[HSE06 multiphonon capture (equal parabolas, linear coupling) plus radiative capture] C in GaN: log₁₀ of the hole capture constant cp = -6.47 cm³/s